Ag5 O6 Pb2 (No. 162)
functional: DFT (PBEsol)
formation energy: -0.48 eV/atom

Sb2 Te3 (No. 63)
functional: r2SCAN+D4
density: 6.84 g/cm³
energy above competing phases: 170 meV/atom
states at Fermi level: 0.52 per eV per atom
experiment: Sb2 Te3 (tetradymite, R-3m): density = 6.44 g/cm³